DFT results

* L12 PtCu3: PW91 computed Eg 0.00 eV; vs expt.: band gap 0 eV (ordered L1_2, metallic, no gap)
* NiIBr, 2D slab: GGA-PBEsol net magnetic moment μ 0.67 μB/atom
* titanium disulfide (TiS2), 2D slab: DFT-LDA (remark: without LO-TO splitting) maximum zone-center phonon frequency (no LO-TO splitting) 384 cm-1
* AlB5N6 (Pm, monoclinic): rev-vdW-DF2 ΔEf -1.18 eV per atom
* Cr3B4 (Immm): DFT-LDA DOS near EF (about ±0.2 eV) 0.619 states/eV per atom
* Sr4As2O (I4/mmm): GGA-PBE electron band mass 0.23 m₀
* ZnGeS2 (R-3m, rhombohedral): WC DOS near EF (about ±0.2 eV) 0.063 states/eV per atom
* inverse perovskite lithium barium fluoride: HSE06@PBE computed Eg 8.79 eV; vs expt.: band gap 9.8 eV
* rutile SnO2 (P42/mnm): LAK (remark: without LO-TO splitting) maximum zone-center phonon frequency (no LO-TO splitting) 761 cm-1; vs expt.: highest zone-centre phonon 776 cm⁻¹ (rutile, B2g Raman)
* GaAl2As3 (Cmcm, orthorhombic): PET-MAD-S 1.6 (machine-learned potential) volume 22.1 Å^3/atom
* Ba3HfSn2O9 (P4/mmm, tetragonal): GGA-PBEsol hole effective mass (harmonic mean over directions) 1.794 m₀
* CaCo2Ga3 (Cmcm, orthorhombic): GGA-PBE ΔEf -0.37 eV per atom
* Ge2InSbTe5 (R3m): PET-OMAD-S (machine-learned potential) (remark: doubtful: it includes the strain energy of another functional's geometry) ΔEf -0.14 eV per atom
* scandium aluminate (ScAlO3) (R32, rhombohedral), constrained to the GaAlO3 lattice: GGA-PBEsol average nearest-neighbor distance ⟨dNN⟩ 1.892 angstrom, average of the 6 shortest interatomic distances from the Sc site 2.043 angstrom
* ScCu2GaO4 (P-3m1, trigonal): PBE+U computed minimum direct energy gap 1.965 eV
* GaAl5N6 (R32): MACE-MPA-0+D3(BJ) (machine-learned potential) bulk elastic modulus 227 GPa